Calculated properties

HSEsol gives W substituting for V in a sheet of VPtSe4 (1 in 6) (remark: doubtful) a calculated maximum bandgap in the neighbourhood of the Fermi energy of 0.989 eV and a calculated energy gap between occupied and unoccupied states of 0.989 eV.

DFT-HSE06 gives ordered CdIn1.5Al0.5O4 (R-3m, No. 166) a calculated maximum bandgap in the neighbourhood of the Fermi energy of 2.732 eV and a calculated energy gap between occupied and unoccupied states of 2.732 eV.

DFT-HSE06 gives a neutral Al-on-Ga antisite (site 3 of 4) in In3Ga4AlSb8 (Cm) (48-atom cell) a calculated maximum bandgap in the neighbourhood of the Fermi energy of 0.385 eV and a calculated energy gap between occupied and unoccupied states of 0.385 eV.

DFT-r2SCAN gives a Ge_Mn center in Rb2MnF5 (P4/mmm, No. 123) (substituted fraction x = 1/4) a ΔE_sub of 1.6 eV.